First-principles data

With DFT (r2SCAN), we obtain for Sr2Rh3O8 in C2/m, #12 a hydrostatic pressure coefficient of the energy gap of -5.2 meV/GPa, a calculated V(dE_g/dV) of 0.64 eV, a calculated change in the smallest direct energy gap per unit volumetric strain of 0.29 eV, a d ln M/d ln V of 0.55 and a bulk modulus of 123 GPa. Calculations on BaBiO(BO3) in Pnma with DFT (r2SCAN) yield a hydrostatic pressure coefficient of the energy gap of -13.4 meV/GPa, a calculated V(dE_g/dV) of 0.68 eV, a calculated change in the smallest direct energy gap per unit volumetric strain of 0.70 eV and a bulk modulus of 50.6 GPa. Calculations on C15H11NOS2 in P-1, #2 with r2SCAN+rVV10 yield a hydrostatic pressure coefficient of the energy gap of -199 meV/GPa, a calculated V(dE_g/dV) of 2.11 eV, a calculated change in the smallest direct energy gap per unit volumetric strain of 2.08 eV and a bulk modulus of 10.6 GPa. Calculations on nickel ultraphosphate (NiP4O11) in P-1, #2 with r2SCAN+U yield a hydrostatic pressure coefficient of the energy gap of 21.6 meV/GPa, a calculated V(dE_g/dV) of -0.86 eV, a calculated change in the smallest direct energy gap per unit volumetric strain of -1.64 eV, a d ln M/d ln V of -0.03 and a bulk modulus of 39.7 GPa. With DFT (r2SCAN), we obtain for LaTmS3 in P2_1/m, #11 (remark: 4f levels left out) a hydrostatic pressure coefficient of the energy gap of -37.6 meV/GPa, a calculated V(dE_g/dV) of 3.01 eV, a calculated change in the smallest direct energy gap per unit volumetric strain of 3.01 eV and a bulk modulus of 80.0 GPa. Calculations on BaAg2SnSe2S2 in C2, #5 with r2SCAN+rVV10 yield a hydrostatic pressure coefficient of the energy gap of -59.6 meV/GPa, a calculated V(dE_g/dV) of 2.19 eV, a calculated change in the smallest direct energy gap per unit volumetric strain of 1.88 eV and a bulk modulus of 36.7 GPa. With r2SCAN+rVV10, we obtain for C7H9Cl4Hg2NO in P-1 a hydrostatic pressure coefficient of the energy gap of -13.0 meV/GPa, a calculated V(dE_g/dV) of 0.21 eV, a calculated change in the smallest direct energy gap per unit volumetric strain of -0.17 eV and a bulk modulus of 15.8 GPa. Calculations on barium hexafluorogermanate (BaGeF6) in Fm-3m, #225 with DFT (r2SCAN) yield a hydrostatic pressure coefficient of the energy gap of 94.4 meV/GPa, a calculated V(dE_g/dV) of -4.34 eV, a calculated change in the smallest direct energy gap per unit volumetric strain of -4.34 eV and a bulk modulus of 46.0 GPa. With DFT (r2SCAN), we obtain for Ba2RuIrO6 in R-3m, #166 a hydrostatic pressure coefficient of the energy gap of -32.3 meV/GPa, a calculated V(dE_g/dV) of 3.86 eV, a calculated change in the smallest direct energy gap per unit volumetric strain of 0.73 eV, a d ln M/d ln V of 1.19 and a bulk modulus of 119 GPa. Calculations on C6H6MnO6S in Pnma with r2SCAN+rVV10 yield a hydrostatic pressure coefficient of the energy gap of -171 meV/GPa, a calculated V(dE_g/dV) of 4.03 eV, a calculated change in the smallest direct energy gap per unit volumetric strain of 3.81 eV, a d ln M/d ln V of 0.03 and a bulk modulus of 23.5 GPa. With r2SCAN+rVV10, we obtain for fluorosulfuric acid (HSO3F) in P2_12_12_1, #19 a hydrostatic pressure coefficient of the energy gap of 96.8 meV/GPa, a calculated V(dE_g/dV) of -1.21 eV, a calculated change in the smallest direct energy gap per unit volumetric strain of -1.21 eV and a bulk modulus of 12.6 GPa. With r2SCAN+rVV10, we obtain for BaGeS3 in P2_1/c, #14 a hydrostatic pressure coefficient of the energy gap of -11.2 meV/GPa, a calculated V(dE_g/dV) of 0.35 eV, a calculated change in the smallest direct energy gap per unit volumetric strain of 0.35 eV and a bulk modulus of 31.0 GPa. Calculations on AgNiGaF6 in P-31c with r2SCAN+U yield a hydrostatic pressure coefficient of the energy gap of -62.5 meV/GPa, a calculated V(dE_g/dV) of 3.24 eV, a calculated change in the smallest direct energy gap per unit volumetric strain of 3.24 eV, a d ln M/d ln V of 0.00 and a bulk modulus of 51.8 GPa. With r2SCAN+rVV10, we obtain for Ba5In2P6 in Pbam, #55 a hydrostatic pressure coefficient of the energy gap of 16.2 meV/GPa, a calculated V(dE_g/dV) of -0.73 eV, a calculated change in the smallest direct energy gap per unit volumetric strain of -0.72 eV and a bulk modulus of 45.0 GPa. With r2SCAN+U, we obtain for Ba2VF6 in P21/c a hydrostatic pressure coefficient of the energy gap of 148 meV/GPa, a calculated V(dE_g/dV) of -5.08 eV, a calculated change in the smallest direct energy gap per unit volumetric strain of -5.08 eV, a d ln M/d ln V of 0.00 and a bulk modulus of 34.4 GPa. With r2SCAN+U, we obtain for Ba5Co5O14 in C2 a hydrostatic pressure coefficient of the energy gap of -13.0 meV/GPa, a calculated V(dE_g/dV) of 1.40 eV, a calculated change in the smallest direct energy gap per unit volumetric strain of 1.34 eV, a d ln M/d ln V of 0.77 and a bulk modulus of 108 GPa. With r2SCAN+rVV10, we obtain for BaLaAgSe2S in Cmcm, #63 a hydrostatic pressure coefficient of the energy gap of -40.1 meV/GPa, a calculated V(dE_g/dV) of 1.99 eV, a calculated change in the smallest direct energy gap per unit volumetric strain of 0.78 eV and a bulk modulus of 49.6 GPa. Calculations on C12H12N2O2 in P2_1/c, #14 with r2SCAN+rVV10 yield a hydrostatic pressure coefficient of the energy gap of -96.9 meV/GPa, a calculated V(dE_g/dV) of 1.37 eV, a calculated change in the smallest direct energy gap per unit volumetric strain of 1.53 eV and a bulk modulus of 14.1 GPa. Calculations on ordered Mg0.5Zn0.5Se in Pnma, #62 with r2SCAN+rVV10 yield a hydrostatic pressure coefficient of the energy gap of 83.7 meV/GPa, a calculated V(dE_g/dV) of -3.56 eV, a calculated change in the smallest direct energy gap per unit volumetric strain of -3.56 eV and a bulk modulus of 42.5 GPa. With r2SCAN+rVV10, we obtain for (C4H10O2N)Cl·H2O in P1, #1 a hydrostatic pressure coefficient of the energy gap of 87.0 meV/GPa, a calculated V(dE_g/dV) of -1.28 eV, a calculated change in the smallest direct energy gap per unit volumetric strain of -1.06 eV and a bulk modulus of 14.7 GPa. With DFT (r2SCAN), we obtain for In7IrVO8 in F-43m a hydrostatic pressure coefficient of the energy gap of 36.6 meV/GPa, a calculated V(dE_g/dV) of -4.81 eV, a calculated change in the smallest direct energy gap per unit volumetric strain of -4.76 eV, a d ln M/d ln V of 0.08 and a bulk modulus of 131 GPa. Calculations on CoSnO3 in R3c with r2SCAN+U yield a hydrostatic pressure coefficient of the energy gap of 19.9 meV/GPa, a calculated V(dE_g/dV) of -3.80 eV, a calculated change in the smallest direct energy gap per unit volumetric strain of -3.92 eV, a d ln M/d ln V of 0.08 and a bulk modulus of 191 GPa. Calculations on CaYCuSe3 in Cmcm, #63 with DFT (r2SCAN) yield a hydrostatic pressure coefficient of the energy gap of -13.2 meV/GPa, a calculated V(dE_g/dV) of 0.70 eV, a calculated change in the smallest direct energy gap per unit volumetric strain of -0.27 eV and a bulk modulus of 53.2 GPa. With r2SCAN+rVV10, we obtain for Na2Ni(CN)4·3H2O in P-1, #2 a hydrostatic pressure coefficient of the energy gap of -156 meV/GPa, a calculated V(dE_g/dV) of 3.38 eV, a calculated change in the smallest direct energy gap per unit volumetric strain of 3.38 eV and a bulk modulus of 21.7 GPa. Calculations on rubidium zirconium phosphate (RbZr2(PO4)3) in R-3c, #167 with DFT (r2SCAN) yield a hydrostatic pressure coefficient of the energy gap of 49.3 meV/GPa, a calculated V(dE_g/dV) of -6.00 eV, a calculated change in the smallest direct energy gap per unit volumetric strain of -5.98 eV and a bulk modulus of 122 GPa. With r2SCAN+U, we obtain for Mn3O2(BO3) in P2/m, #10 a hydrostatic pressure coefficient of the energy gap of 10.6 meV/GPa, a calculated V(dE_g/dV) of -1.72 eV, a calculated change in the smallest direct energy gap per unit volumetric strain of -1.72 eV, a d ln M/d ln V of 0.17 and a bulk modulus of 163 GPa. With DFT (r2SCAN), we obtain for CaCu3Ge4O12 in Im-3, #204 a hydrostatic pressure coefficient of the energy gap of 6.1 meV/GPa, a calculated V(dE_g/dV) of -1.43 eV, a calculated change in the smallest direct energy gap per unit volumetric strain of -2.64 eV, a d ln M/d ln V of 0.03 and a bulk modulus of 235 GPa. Calculations on yavapaiite-type BaHf(PO4)2 with DFT (r2SCAN) yield a hydrostatic pressure coefficient of the energy gap of 64.3 meV/GPa, a calculated V(dE_g/dV) of -3.49 eV and a bulk modulus of 54.3 GPa. With r2SCAN+rVV10, we obtain for NaZn(OH)3·3H2O in P-1, #2 a hydrostatic pressure coefficient of the energy gap of 61.4 meV/GPa, a calculated V(dE_g/dV) of -1.83 eV, a calculated change in the smallest direct energy gap per unit volumetric strain of -1.86 eV and a bulk modulus of 29.8 GPa. With DFT (r2SCAN), we obtain for Gd3AuO6 in P-1, #2 a hydrostatic pressure coefficient of the energy gap of 17.9 meV/GPa, a calculated V(dE_g/dV) of -2.52 eV, a calculated change in the smallest direct energy gap per unit volumetric strain of -1.96 eV, a d ln M/d ln V of 0.02 and a bulk modulus of 141 GPa. With DFT (r2SCAN), we obtain for Cu2MnSnSe3S in Cm, #8 a hydrostatic pressure coefficient of the energy gap of 29.4 meV/GPa, a calculated V(dE_g/dV) of -1.86 eV, a calculated change in the smallest direct energy gap per unit volumetric strain of -1.86 eV, a d ln M/d ln V of 0.11 and a bulk modulus of 63.2 GPa. With DFT (r2SCAN), we obtain for RbCuPdF5 in Pnma, #62 a hydrostatic pressure coefficient of the energy gap of -38.7 meV/GPa, a calculated V(dE_g/dV) of 1.20 eV, a calculated change in the smallest direct energy gap per unit volumetric strain of 1.20 eV, a d ln M/d ln V of -0.05 and a bulk modulus of 31.1 GPa.